- Rh in place of one Al atom 2.2 Å below the Al/Rh-terminated RhAl(110) surface: r²SCAN+rVV10 on rescaled rev-vdW-DF2 geometries (remark: the same calculation in rev-vdW-DF2 missed its lab check on pure metals) substitution energy (Rh taken from solid Rh, Al returned to solid Al) 3.28 eV, segregation energy (from the like site 4.3 Å deep, negative if this site is favored) -0.09 eV